Calculated properties

Formula & System & Functional & Remark & Result \\
\hline
cubic diamond (carbon) & substitutional Ge neighboring substitutional B (Ge_C–B_C), charge 0, spin 1/2, about C3v symmetry, nucleus: C with 1 B at 1.54 Å and 3 C at 1.54 Å, 1.54 Å from the atom with the most spin, mean of 3 alike & HSE06 hybrid DFT & - & principal ¹³C hyperfine value (smallest in size) -4.02 MHz; principal ¹³C hyperfine value (middle in size) -4.98 MHz; principal ¹³C hyperfine value (largest in size) 10.7 MHz; core-polarization part of the isotropic ¹³C hyperfine coupling -4.29 MHz \\
Sb in place of one Si atom 5.1 Å below the Si/Ti-terminated Ti5Si3(0001) surface & - & r2SCAN+rVV10 on rescaled rev-vdW-DF2 geometries & the same calculation in rev-vdW-DF2 missed its lab check on pure metals; the slab may have a lower magnetic state & substitution energy (Sb taken from gaseous SbH3 minus 3/2 H2, Si returned to solid Si) -0.41 eV \\